Q: What does the study of doping limits (r²SCAN, against HSE06's band edges) give for Al₂Ge₂O₇ in P-31m, #162?
A: The p-type doping limit above the VBM is 2.13 eV and the E_CBM − E_pin for n-type doping is 1.53 eV.

Q: What does DFT-r2SCAN give for Mo₂GdLiO₈ in P2/c, #13?
A: The calculated Eg is 3.4 eV.

Task: estimate the DFT-r2SCAN result for NbAl₃₁O₄₈ in R3, #146 (remark: the magnetic order is undecided).
Answer: magnetization M 0.0 μB per atom

Task: estimate the DFT-r2SCAN result for TiGdGe in I4/mmm, #139.
Answer: formation energy per atom -0.8 eV per atom

Q: What does DFT-r2SCAN give for AlHf₂Ge₃ in Amm2, #38?
A: The incompressibility is 121 GPa.

Q: What does DFT-r2SCAN give for BiKGeTe₃ in P3m1, #156?
A: The incompressibility is 32 GPa.

Q: What does DD-r²SCANH with spin-orbit coupling give for ScY₅N₆ in C2/m, #12?
A: The difference between the lowest direct and fundamental band gaps (E_dir − Eg) in DD-r2SCANH is 0.45 eV.

Q: What does DFT-r2SCAN give for Cr₃Ta₁₃ in Amm2, #38?
A: The rigidity modulus is 72 GPa and the modulus of elasticity is 189 GPa.

Task: estimate the r²SCAN+rVV10 result for Cs₂OHCl(1 1 -2) surface in P2₁/m, #11 (atoms: as cut).
Answer: ionisation potential from a semi-local functional 4.76 eV and χ (semilocal DFT) 0.07 eV

Task: estimate the r²SCAN+rVV10 result for FeScSi in Pnma, #62.
Answer: elongation of the equilibrium crystal shape 1, flatness of the Wulff construction 1.03, fraction of the Wulff shape covered by the predominant {hkl} family 32 %, ⟨γ⟩_Wulff 1.98 J m⁻², 5 nm particle formation energy -0.379 eV per atom and Wulff shape sphericity Ψ 0.95

Q: What does RPBE give for InMoHf₂(0 0 1) surface in P4/mmm, #123?
A: The energy of hydrogen adsorption with the revised Perdew–Burke–Ernzerhof (RPBE) functional is -0.643 eV.

Task: estimate the DFT-r2SCAN result for Ir₂CoTe₆ in C2/m, #12.
Answer: volume per atom 24 Å³/atom

Q: What does r²SCAN+rVV10 give for SrTm2O4 in Pnma?
A: The ρ_calc is 8.40 g cm⁻³ and the formation energy with respect to competing phases is -30 meV/atom.

Task: estimate the DFT-r2SCAN result for Be₂Nb₃B₄(1 1 1) surface in Cmmm, #65.
Answer: E_vac − EF 4.4 eV

Task: estimate the HSE06 (on a learned potential's structures, which DFT didn't relax again where its forces were small, with any size correction from that potential's own relaxations, and in HSE06's lattice) result for MnCa₅O₆ in C2/m, #12 (remark: here with no correction for the supercell's size).
Answer: O vacancy migration barrier along the lowest-energy path (HSE06) 1.13 eV

Q: What does r²SCAN+rVV10 give for KPt2In2 in I4/mmm?
A: The magnetization M is 0.0 μB per atom.

Q: What does HSEsol give for Al₈In₃LuSb₁₂ in P1, #1?
A: The magnetization M is 0.0 μB per atom.

Task: estimate the DFT-r2SCAN result for Mo₂Cu₃O₉ in P-1, #2.
Answer: formation energy per atom -1.5 eV per atom

Q: What does DFT-r2SCAN give for KErW2O8 in C2/c?
A: The elongation of the equilibrium crystal shape is 1.046, the flatness of the Wulff construction is 1.16, the fraction of the Wulff shape covered by the predominant {hkl} family is 41 %, the ⟨γ⟩_Wulff is 0.74 J m⁻², the 5 nm particle formation energy is -2.716 eV per atom and the Wulff shape sphericity Ψ is 0.91.

Q: What does DD-r²SCANH with spin-orbit coupling give for zincblende CdSe?
A: The calculated Eg is 1.7 eV.
In the lab, it shows a band gap of 1.7 eV (sphalerite, 300 K, direct).

Task: estimate the DFT-r2SCAN result for Ti₄SiN₂(20-21) surface in P6₃/mmc, #194.
Answer: γ_surf 2.0 J m⁻²

Q: What does DFT-r2SCAN give for GaFe in R-3m, #166?
A: The rigidity modulus is 53 GPa and the modulus of elasticity is 140 GPa.

Q: What does DFT-r2SCAN give for Ta₃LaSr₂O₁₁ in Immm, #71?
A: The ρ_calc is 7.04 g cm⁻³, the formation energy with respect to competing phases is 24 meV/atom and the cohesive energy is 7.06 eV per atom.

Q: What does band alignment (HSE06, as a correction to r²SCAN+rVV10) give for MnPrO₄(1 0 0) surface in I4₁/amd, #141 (remark: 4f levels left out)?
A: The lowest barrier to carrier injection from silicon with the HSE06 hybrid functional is 0.03 eV, the HSE06 hole barrier Φh from Si at the lowest-energy surface is 2.04 eV and the electron barrier height Φe from Si at the most stable surface calculated with HSE06 is 0.03 eV.

Task: estimate the DFT-r2SCAN result for Au₄Mg₅Ge(5 1 0) surface in C2/m, #12.
Answer: γ_surf 0.8 J m⁻²

Task: estimate the DFT-r2SCAN result for ordered Zr₀.₈Ti₀.₂N in I4/m, #87.
Answer: formation energy per atom -1.9 eV per atom

Task: estimate the RPBE result for ZrY₄N₅(0 0 1) surface in I4/m, #87 (remark: on (001), nearest to N and Y).
Answer: RPBE activation energy for NH₃ dissociation from the gas phase 0.12 eV, RPBE activation energy for NH₃* dissociation 0.53 eV, NH₃ dissociation TS energy (RPBE) 0.12 eV and DFT-RPBE energy of side-by-side NH₃ dissociation products -0.42 eV

Task: estimate the DFT-r2SCAN result for Ag16ZnGa6B8PoS32 in I-4.
Answer: calculated Eg 1.2 eV

Q: What does DFT-r2SCAN give for Sc3SiC in Pm-3m?
A: The rigidity modulus is 94 GPa and the modulus of elasticity is 222 GPa.

Task: estimate the DFT-r2SCAN result for Al₃W₂Ge(0 0 1) surface in P1, #1.
Answer: γ_surf 1.9 J m⁻²

Q: What does DFT-PBEsol give for Ru₂SrAs₂(0 0 1) surface in I4/mmm, #139?
A: The γ_surf is 0.8 J m⁻².

Task: estimate the DFT-HSE06 result for TiCu₄S₄ in I-42m, #121.
Answer: magnetization M 0.0 μB per atom